Calculated properties

formula & space group & method & result \\
\hline
double perovskite Ba2MnMoO6 & Fm-3m & r2SCAN+U & barium electric field gradient (V$_{zz}$) 0.00 ×10²¹ V/m²; manganese electric field gradient (V$_{zz}$) -0.014 ×10²¹ V/m²; quadrupole asymmetry parameter for manganese 0.00; unsigned quadrupole coupling constant (QCC) of Mn 0.110 MHz; highest zero-field quadrupole resonance frequency of the Mn nuclei 0.033 MHz; molybdenum electric field gradient (V$_{zz}$) -0.03 ×10²¹ V/m² \\
Na$_{3}$PdRh$_{3}$O$_{8}$ & R-3m & r2SCAN & sodium electric field gradient (V$_{zz}$) -0.55 ×10²¹ V/m²; quadrupole asymmetry parameter for sodium 0.84; unsigned quadrupole coupling constant (QCC) of Na 1.38 MHz; highest zero-field quadrupole resonance frequency of the Na nuclei 0.766 MHz; rhodium electric field gradient (V$_{zz}$) -1.52 ×10²¹ V/m²; quadrupole asymmetry parameter for rhodium 0.84 \\